{"formula": "Si(110) with a monolayer of H (one on each outermost Si atom)", "case": "etch step (*Si)(*SiH)2Si• + COF2(g) → (*Si)(*SiH)2SiF + COF(g) (the dangling bond taking F from COF2), 1.25 nm² cell", "xc": "r2SCAN+rVV10", "Si-F distance at the transition state (a bond that the reaction forms) [Å]": 2.10, "fluorine–carbon separation in the transition state for the bond that breaks [angstrom]": 1.54, "lower bound for the imaginary wavenumber at the transition state [cm⁻¹]": 672}
{"formula": "amorphous Si2N2O terminated with 1.7 NH2, 3.4 OH and 3.4 NH groups per nm²", "case": "etch step (*NH)(*O)SiF2 + HF(g) + H2O(g) → (*NH)SiF3 + *OH + H2O(g) (HF breaking the Si-O back bond, with H2O as the proton's relay; once the site has reacted with 1 HF), at the Si that starts bonded to F at 1.58, F at 1.60, O at 1.62 and N at 1.68 Å, whose 1.62 Å bond breaks, 1.18 nm² cell", "xc": "r2SCAN+rVV10", "remark": "one patch of a glass that a learned potential made; one site of one small amorphous model; the saddle covers only a later part of the step; the surface is metastable, as it has a lower form", "Si-F distance at the transition state (a bond that the reaction forms) [Å]": 2.42, "O-H distance at the TS (shorter of the two bonds formed) [angstrom]": 1.46, "O···H distance in the TS, longer of the two bonds that form [angstrom]": 2.46, "fluorine–hydrogen separation in the transition state for the bond that breaks [angstrom]": 0.99, "oxygen–hydrogen separation in the transition state for the bond that breaks [angstrom]": 0.97, "silicon–oxygen separation in the transition state for the bond that breaks [angstrom]": 1.75}